Simulation summary

Q: What does r2SCAN give for a (111)-oriented L12 VPt3 surface (VPt3 termination above VPt3)?
A: The sphere-integrated magnetic moment of the topmost vanadium atoms is 1.86 Bohr magnetons.

Q: What does r2SCAN give for a (0001)-oriented TiPo surface (P6_3/mmc, No. 194) (half a layer of Po termination above Ti)?
A: The sphere-integrated magnetic moment of the topmost titanium atoms is 0.45 Bohr magnetons.